Calculated properties

compound, space group, method, lowest optical phonon at the zone centre (negative if imaginary) [cm⁻¹]
ZnSiO3, R-3c, rigid-ion Morse (force field), -131.1
Sn3Si2, Imma, SevenNet-0 (machine-learned potential), 31.42
Mg2RhAl, P63/mmc, DFT (PBEsol), 92.52
Nb6Cu7, R-3m, DFT (PBEsol), 90.79
MgZnSeTe, Cc, PET-OMAD-S (machine-learned potential), 55.92
Mg2SiTe4, I-42m, optPBE-vdW, 47.19
Sr6N2BiP, Fm-3m, PET-OMAD-S+D3(BJ) (machine-learned potential), -53.58
Mg2Co2Ga3, C2/m, PET-OMat-S (machine-learned potential), 93.94